PBE run on Re (space group P63/mmc), uniaxially strained by +2% along [0001] (remark: without LO-TO splitting) finished: highest optical phonon frequency at Γ = 160 1/cm
PBEsol run on Ag5PS4Cl2 (space group Amm2), +3% uniaxial strain along [001], other dimensions held finished: mean NN distance = 2.329 angstrom, shortest Ag nearest-neighbour distance = 2.464 angstrom, longest center-to-vertex distance in the Ag coordination polyhedron = 2.625 angstrom
PBEsol run on Ta5WN6 (space group Cm) finished: mean W-site bond distance (CN = 6) = 2.134 angstrom
PBEsol run on VAsBr (space group Cmmm), at 1 GPa finished: magnetic moment per atom = 0.00 μ_B/atom
PBE run on Heusler MnCo2Sb finished: magnetic moment per atom = 1.50 μ_B/atom
r²SCAN run on MnB2 (space group P6/mmm) (remark: not the ground state) finished: DOS within ~0.2 eV of EF = 0.401 states/eV per atom, Fermi velocity averaged over the Fermi surface = 3.400 10⁵ m/s, spin polarization around the Fermi energy = 51.60 %, largest single-site spin moment (m_max) = 2.983 μ_B; vs observed: ordered moment 2.6 μB (for Mn, 77 K)
rigid-ion Morse (force field) run on orthorhombic ScGdO3, biaxially strained by +3% in the (001) plane finished: E(ε) − E(0) = 19.05 meV atom⁻¹, average in-plane stress (σxx + σyy)/2 (tensile > 0) = 7.609 GPa
PBE run on Hf3TiO8 (space group Pmm2) finished: mass density = 8.920 g/cm^3, mean NN distance = 1.997 angstrom, unit cell dimension a = 3.531 angstrom, unit-cell parameter b = 7.132 angstrom, cell length c = 5.258 angstrom, mean Ti-site bond distance (CN = 4) = 1.948 angstrom
revPBE run on CsSnClI2 (space group Pmmm) finished: formation energy from the elements = -1.09 eV/atom
rigid-ion Morse (force field) run on ZrGe3O8 (space group C222), +1% biaxial strain in the (001) plane finished: V/N = 11.4 Å³/atom
r²SCAN run on BiSrO2I (space group Cmcm), uniaxially strained by -0.5% along [100] finished: hole eff. mass (directional harmonic avg.) = 1.616 m₀
HSE06 run on Ba2HfPbO6 (space group P4/mmm), +2.4% uniaxial strain along [001], other dimensions held finished: theoretical Eg (direct) = 1.616 eV
PBEsol run on Sb2Se3, sheet finished: CBM effective mass = 0.12 m₀
PBE run on InSc4N5 (space group C2/m), (001) plane strained biaxially by +1.6%, remaining dimensions unchanged (remark: doubtful) finished: E(ε) − E(0) = 8.038 meV atom⁻¹
PBEsol run on SnGeSb2Te5 (space group Cm), biaxially strained by -1% in the (010) plane finished: V/N = 30.5 Å³/atom
PBEsol run on alpha-Sn (space group Fd-3m) finished: DOS within ~0.2 eV of EF = 0.064 states/eV per atom, modulus of rigidity (Hill average) = 22.01 GPa, VRH Young's modulus = 56.32 GPa, C11 = 63.30 GPa, C12 = 32.14 GPa, C44 = 27.76 GPa; vs observed: C11 69 GPa (gray tin, 300 K), C12 29 GPa (diamond), C44 36.2 GPa (gray tin); Sn (body-centred tetragonal, I41/amd): shear modulus 19 GPa; Sn (β (tetragonal), I41/amd): Young's modulus 44 GPa
r²SCAN run on IrO2 (space group P42/mnm), uniaxial [110] strain of -3%, laterally clamped finished: DOS within ~0.2 eV of EF = 0.454 states/eV per atom, E(ε) − E(0) = 17.67 meV atom⁻¹, uniaxial stress σ (positive in tension) = -18.45 GPa
PW91 run on Pd2LaSi (space group R-3m) finished: DOS within ~0.2 eV of EF = 0.517 states/eV per atom, Fermi velocity averaged over the Fermi surface = 5.710 10⁵ m/s
LDA run on In4Se3S (space group Pm-3m), +1.5% uniaxial strain along [111] finished: lowest zone-center optical phonon frequency (negative if imaginary) = 35.54 1/cm
HSE06 run on Ti2SrBaO6 (space group Amm2) finished: theoretical electronic band gap = 3.45 eV; vs observed: Ba0.5Sr0.5TiO3 (alloy, Pm-3m): optical gap 3.2 eV (film, spin-coated at 8000 rpm on Si(100), annealed 850 C, reflectance Tauc plot)
PBE run on InSc7N8 (space group C2/m), (010) plane strained biaxially by +1%, remaining dimensions unchanged finished: mean NN distance = 2.248 angstrom, shortest In nearest-neighbour distance = 2.337 angstrom, longest center-to-vertex distance in the In coordination polyhedron = 2.364 angstrom
LDA run on wurtzite GaAs (space group P63mc), -2.25% uniaxial strain along [11-20], other dimensions held finished: hole eff. mass (directional harmonic avg.) = 0.090 m₀, E(ε) − E(0) = 5.222 meV atom⁻¹, uniaxial stress σ (positive in tension) = -3.354 GPa; vs observed: unstrained GaAs (phase not stated): hole mass 0.082 m_e (smallest effective mass)
PET-OMAD-S+D3(BJ) (machine-learned potential) run on Bi2Te2S (space group R-3m), biaxially strained by +3.6% in the (0001) plane finished: lowest zone-center optical phonon frequency (negative if imaginary) = 44.03 1/cm
revPBE run on LuNi5 (space group P6/mmm) finished: theoretical electronic band gap = 0.00 eV